a shorted capacitor of polar (Pca21) Hf0.5Zr0.5O2 (001) between Ta-ended TaN(111) electrodes (8 cation planes thick, ordered alloy, rock-salt TaN strained to fit the film, abrupt single-domain model, polarization counted from cubic fluorite, with 1/2 F added for each outermost cation at its top interface) was studied in RPBE on r2SCAN+rVV10 geometries (remark: not checked against measurements; an electrode reconstructed), where its difference in average electron barrier height of the two interfaces (polarization up minus down) equals -0.59 eV and its E_up − E_down per unit area equals -0.06 J m-2.
a ferroelectric Pca2_1 Hf0.5Zr0.5O2(001) film sandwiched between Ti-terminated TiN(111) electrodes under short-circuit conditions (8 cation planes thick, ordered alloy, rock-salt TiN strained to fit the film, abrupt single-domain model, polarization counted from cubic fluorite, with 1/2 F added for each outermost cation at its top interface) was studied in RPBE on r2SCAN+rVV10 geometries (remark: not checked against measurements; sensitive to spin), where its difference in average electron barrier height of the two interfaces (polarization up minus down) equals 0.30 eV.
Within TASK on r2SCAN+rVV10 geometries, the Pt(111)/w-Al0.67Sc0.33N(0001)/Pt(111) capacitor in short circuit (8 cation planes thick, ordered alloy with zigzag chains of the rarer cation, fcc Pt strained to fit the film, abrupt single-domain model, with W in place of the metal of the electrode's first plane at its top interface) (remark: not checked against measurements; an electrode reconstructed) is found to have a difference in average electron barrier height of the two interfaces (polarization up minus down) of 0.24 eV.
Within LDA on r2SCAN+rVV10 geometries, a shorted capacitor of polar (Pca21) Hf0.5Zr0.5O2 (001) on Ti-ended TiN(111) and under Pd(111) (8 cation planes thick, ordered alloy, rock-salt TiN and fcc Pd strained to fit the film, abrupt single-domain model, polarization counted from cubic fluorite) (remark: not checked against measurements; the top electrode is strained by up to 5.4%) is found to have a difference in average electron barrier height of the two interfaces (polarization up minus down) of 0.94 eV and an E_up − E_down per unit area of -2.02 J m-2.
Within PBEsol on r2SCAN+rVV10 geometries, a shorted capacitor of polar (Pca21) Hf0.5Zr0.5O2 (001) on Ti-ended TiN(111) and under Ta-ended TaN(111) (8 cation planes thick, ordered alloy, rock-salt TiN and rock-salt TaN strained to fit the film, abrupt single-domain model, polarization counted from cubic fluorite) (remark: not checked against measurements; an electrode reconstructed) is found to have a difference in average electron barrier height of the two interfaces (polarization up minus down) of 0.66 eV and an E_up − E_down per unit area of -0.42 J m-2.
Within LDA on r2SCAN+rVV10 geometries, an MFM capacitor at V = 0 (film: Pca21 Hf0.5Zr0.5O2 (001), both electrodes: W (110)) (8 cation planes thick, ordered alloy, bcc W strained to fit the film, abrupt single-domain model, polarization counted from cubic fluorite, with Ta in place of the metal of the electrode's first plane at its top interface) (remark: not checked against measurements) is found to have a difference in average electron barrier height of the two interfaces (polarization up minus down) of -0.22 eV and an E_up − E_down per unit area of 0.55 J m-2.
a metal-ferroelectric-metal stack of (111)-oriented Pca2_1 Hf0.5Zr0.5O2 and Pt(111) electrodes at zero bias (6 cation planes thick, ordered alloy, fcc Pt strained to fit the film, abrupt single-domain model, polarization counted from cubic fluorite, with 1/2 H added for each outermost cation at its top interface) was studied in r2SCAN+rVV10 (remark: not checked against measurements; an electrode reconstructed), where its difference in average electron barrier height of the two interfaces (polarization up minus down) equals 0.07 eV, its E_up − E_down per unit area equals 0.06 J m-2 and its V_top for equally stable P↑ and P↓ states (first order) equals -0.09 V.
a ferroelectric Pca2_1 ZrO2(001) film sandwiched between Ti-terminated TiN(111) electrodes under short-circuit conditions (8 cation planes thick, rock-salt TiN strained to fit the film, abrupt single-domain model, polarization counted from cubic fluorite, with 1/2 F added for each outermost cation at its top interface) was studied in PBEsol on r2SCAN+rVV10 geometries (remark: not checked against measurements; a band edge is near the Fermi level in r2SCAN+rVV10, so carriers may spill into the film; electrons in the film probably pin an interface's barrier), where its difference in average electron barrier height of the two interfaces (polarization up minus down) equals 0.27 eV.